DFT results

formula, system, theory, remark, isotropic hyperfine constant A_iso of ¹¹⁵In [MHz], principal ¹¹⁵In hyperfine coupling constant of least magnitude [MHz], ¹¹⁵In A-tensor principal value (middle by absolute value) [MHz], principal value of A(¹¹⁵In) with the largest magnitude [MHz]
amorphous InGaZnO4, "In atom (neighbours O at 2.08, 2.10, 2.13, 2.14 and 2.25 Å; nearest metal In at 3.24 Å; 2.37 Å from the defect) at an O vacancy (charge +1; the missing O was bonded to 1 In, 2 Ga and 1 Zn; nearest metals Ga at 2.0 Å, In at 2.4 Å, Ga at 2.5 Å, Ga at 2.8 Å and Zn at 2.9 Å)", r²SCAN, not checked against measurements; a learned potential made the glass; it may ionize in a larger cell; this method's Ga and In couplings were 30 to 70% too small in two measured radicals; the isotropic part lacks core polarization; this form is never the stable one in HSE06, 101, 92.0, 93.0, 117